First-principles data

cubic Mn6FeAlO2 [Fm-3m, cubic] by DFT (r2SCAN) -> atomic volume 12.5 Å^3/atom
tetragonal Mn2CuIn3 [P4/mmm, tetragonal] by DFT (PBEsol) -> formation energy from the elements 0.19 eV/atom